Compound, Space group, System, Method, Remark, A_iso(¹⁷⁷Hf) [MHz], ¹⁷⁷Hf anisotropic hyperfine parameter b (A∥ = a + 2b) [MHz]
monoclinic hafnium oxide, "P2_1/c, no. 14", "W on the Hf site next to Si on the Hf site, charge 0, spin 1, about C1 symmetry, nucleus: Hf with 7 O at 2.07 to 2.30 Å, 3.33 Å from the atom with the most spin", r2SCAN on HSE06 geometries, hardly checked against measurements for such a metal; the isotropic part lacks core polarization, 13.4, 0.42